Within PBE0-D3(BJ), gaseous La(NCO)3 is found to have a La-N internuclear separation (center-ligand) of 2.271 Å, a central La atomic charge from intrinsic atomic orbitals of 1.42 e and a QTAIM atomic charge q(La) at the central atom of 2.23 e.